DFT results

DFT (LDA) predicts that RbVCl6 (C2/m, #12) has a formation enthalpy of -1.5 eV/atom.

GLLB-SC predicts that tetragonal BaO2 (-3% axial strain along [100] at fixed cross-section) has a theoretical Eg (direct) of 5.483 eV.

rVV10 gives BiInSb2Se6 (R3m) (remark: doubtful: the gap is so narrow that the bands may be inverted) a CBM effective mass of 0.23 m0.

DFT-PBEsol predicts that Mn3NiN (P-4m2, #115) has a formation enthalpy of -0.3 eV/atom.

BEEF-vdW predicts that SrMg3O4 (Cmmm, #65) (lattice parameters set to CaMg3O4 values) has a theoretical Eg (direct) of 3.709 eV.

DFT (r2SCAN) predicts that Ti8CN (Fm-3m, #225) has a theoretical band-gap energy of 0.0 eV.

GW (G₀W₀@r²SCAN) predicts that Ba3Sc4O9 (R3, #146) (lattice parameters set to Ba3Y4O9 values) has a theoretical band-gap energy of 5.0 eV.

rVV10 predicts that CrGa2Te4 (P-3m1, #164) has an incompressibility of 34 GPa.

DFT-PBEsol gives Al2BiSbTe4 (P2/m, #10) (pressure: 1 GPa) a wavenumber of the lowest-lying optical phonon at the Brillouin zone centre (negative if imaginary) of -31.33 1/cm.

DFT (r2SCAN) gives In5NP2As2 (R3m) (remark: without LO-TO splitting) a highest Γ-point phonon frequency of 509 1/cm.

MACE-MPA-0 (machine-learned potential) gives HfTaAg (P4/nmm, #129) an incompressibility of 124 GPa.

r²SCAN+rVV10 gives TiMo7 (P4/mmm, #123) (under biaxial strain of -3% in the (001) plane) a cell volume per atom of 15 Å^3/atom.

hybrid DFT (HSE06) predicts that CsCl-type PdIn (+1.6% axial strain in the [110] direction) has a theoretical band-gap energy of 0.0 eV. When unstrained PdIn (B2, Pm-3m) is measured, the band gap is 0 eV (a metal, no gap).

DFT-PBEsol predicts that Ti6MoWCo4 (I4/mmm, #139) has a wavenumber of the lowest-lying optical phonon at the Brillouin zone centre (negative if imaginary) of 95.41 1/cm.

DFT (r2SCAN) gives Zn2SSe (Pmc2_1, #26) a lattice parameter a of 3.903 Å, a lattice parameter b of 6.758 Å, a c lattice constant of 6.406 Å, a density ρ of 4.752 g cm⁻³ and a mean NN distance of 2.366 Å.

TASK predicts that Ga7P2As2Sb3 (R3m, #160) (remark: doubtful: the gap is so narrow that the bands may be crossed or inverted) has a theoretical Eg (direct) of 0.105 eV.

PBEsol+D3(BJ) predicts that BeCd2S2Se (Imm2, #44) has an orientationally averaged effective hole mass (harmonic average) of 0.321 m0.

hybrid DFT (HSE06) predicts that Zr2Ru (P-3m1) has an incompressibility of 150 GPa.

DFT-PBEsol predicts that HfZr2ScGa4Sb4 (Imm2, #44) has a density of states within about 0.4 eV of the Fermi energy of 0.587 states/eV per atom, a Hill-averaged shear modulus GH of 40.29 GPa, a Hill-averaged Young's modulus of 104.9 GPa, a Γ-point frequency of the computational cell's topmost phonon branch of 260.1 1/cm, an excess enthalpy over a mechanical mixture of I4mm HfSc3Ga4Sb4 and I4mm HfZr3Ga4Sb4 of 10.49 meV atom⁻¹ and a Hill-averaged Poisson ratio of 0.302.

r²SCAN+D3(BJ) predicts that AlTeAt (P-1, #2) has a density ρ of 5.341 g cm⁻³, a mean NN distance of 2.615 Å and an average distance from Te to its 3 nearest neighbors of 2.676 Å.

PET-OMat-S (machine-learned potential) gives SrRhZn (Imma, #74) a cell volume per atom of 20 Å^3/atom.

DFT (r2SCAN) predicts that TiAu4Al (Cmmm, #65) (remark: without LO-TO splitting) has a highest Γ-point phonon frequency of 231 1/cm.

MN12-SX predicts that SrAg2PbCl6 (R-3, #148) (-1.5% axial strain in the [1-100] direction) (remark: doubtful: the k-points may have missed a band edge, or a crossing of bands) has a theoretical band-gap energy of 4.6 eV.

DFT (r2SCAN) gives WMo2Ni (I4/mmm, #139) (remark: without LO-TO splitting) a highest Γ-point phonon frequency of 224 1/cm.

DFT (LDA) gives MgTe (R-3m) (+0.5% biaxial strain in the (0001) plane) (remark: without LO-TO splitting) a highest Γ-point phonon frequency of 265 1/cm.

DFT-PBEsol gives FeCo4Al3 (P4/mmm, #123) a transverse wave speed cT in a polycrystalline solid of 4.006 km/s and an elastic Debye temperature θD of 592.3 K.

hybrid DFT (HSE06) predicts that MoP2 (C2/m, #12) (under biaxial strain of -3% in the (001) plane) has a cell volume per atom of 14 Å^3/atom.

vdW-DF-cx gives BaCaAu2Ag2 (C2/m, #12) a theoretical band-gap energy of 0.0 eV.

PET-OMAD-S (machine-learned potential) gives Hf2WGa3 (R-3m, #166) a formation enthalpy of -0.4 eV/atom.

DFT (r2SCAN) predicts that K3Sc3Se2STe3 (Cm, #8) (+0.8% axial strain in the [100] direction) has a first-shell Sc bond distance (max.) of 2.970 Å and a mean ε_trans of -0.197 %.

GW (G₀W₀@r²SCAN) gives RbCrF6 (R-3, #148) a theoretical band-gap energy of 3.3 eV.

DFT (LDA) gives kesterite-type Cu2ZnGeTe4 (under biaxial strain of -1.5% in the (001) plane) (remark: without LO-TO splitting) a highest Γ-point phonon frequency of 218 1/cm.